Calculated properties

According to r²SCAN shifted to the HSE06 gap, KLiPdF₆ (space group P312) has a refractive index at long wavelengths of 1.57, an electronic permittivity of 2.45, a refractive index at 589 nm of 1.59, a birefringence at long wavelengths of 0.027, a birefringence at 589 nm of 0.031 and a Abbe number of 31.
According to r²SCAN+rVV10 shifted to the HSE06 gap, YAsSe₄ (space group P1̄) has a refractive index at long wavelengths of 2.72, an electronic permittivity of 7.40, a refractive index at 589 nm of 3.17, a birefringence at long wavelengths of 0.299, a birefringence at 589 nm of 0.416 and an onset of direct absorption at 1 per μm of 1.69 eV.